Task: estimate the r2SCAN+rVV10 result for the reaction Si-Si + H2 → Si-H + H-Si of one molecule with one Si-Si bond in SiOₓ glass (x = 1.5, simulated as Si44O66) (at one 2.41 Å bond picked as typical, with the attacked Si bonded to 4 Si, and the leaving Si to 2 O and 2 Si at angles of 102°, 110° and 118° to the bond, in the product) (remark: the glass is a bond-switching model).
Answer: Si–Si distance between the attacked center and the leaving atom 3.41 Å, Si(attacked)–H(attacking, from the molecule) distance 1.48 Å, r(attacking H···transferred H) 2.12 Å and distance between the leaving Si and the transferred H 1.47 Å

Task: estimate the r2SCAN+rVV10 result for the reaction Si-Si + HCl → Si-Cl + H-Si of one molecule with one Si-Si bond in silicon-rich a-SiN:H ([H] = 13 at.%, cell composition Si52N56H16) (at one 2.43 Å bond picked for a low transition state, with the attacked Si bonded to 1 H, 2 N and 1 Si, and the leaving Si to 3 N and 1 Si at angles of 91°, 98° and 145° to the bond, in the product) (remark: the glass is a bond-switching model).
Answer: Si–Si distance between the attacked center and the leaving atom 3.41 Å, r(Si_attacked–Cl_molecule) 2.07 Å, d(Cl_molecule–H_transferred) 2.28 Å and distance between the leaving Si and the transferred H 1.45 Å